Cs2AgYF6 (space group Fm-3m), neutral Y vacancy, 40-atom cell by PW91 (remark: doubtful: the moment doesn't fit the electron count, so bands are partly filled on this k-mesh) -> net spin magnetization integrated over the cell 2.734 Bohr magnetons, maximum spin magnetic moment on a single atom 0.520 Bohr magnetons
rhombohedral Zn3HgCdS5(11-20) slab (space group R3m), slab thickness = 3.9 Å by DFT-PBE -> calculated band gap 2.3 eV
tetragonal BSbO4(110) slab (space group I4_1/amd), slab thickness = 6.7 Å by r2SCAN+D3(BJ)-ATM -> calculated min. direct gap 2.105 eV
trigonal Ga3InSe2S2 (space group P3m1), Si(Ga) center (next to 1 Ga and 3 Se), 1 out of 12 by PBE+D3(BJ) -> lattice parameter a 3.756 Å, c-axis lattice parameter 15.62 Å, mean dopant-site bond length (CN = 4) 2.386 Å, relative change in volume per atom -0.849 %